Computed values

## Si dangling bond back-bonded to three O atoms near the SiO₂/Si(111) interface, 4.8 Å into the amorphous SiO2 from interface 2, total charge 0, reaction: Si• + H2 → Si-H + H
hybrid DFT (HSE06) results
remark: one path at one site in one model; this method missed its lab check
E_a (forward): 0.36 eV
reverse barrier: 0.23 eV
ΔE = E_final − E_initial: 0.13 eV